Au1 In1 Sr1 (100) (space group Pnma), 7.7 Å thick layer by MACE-MPA-0 (machine-learned potential) → E_surf 0.65 J m⁻²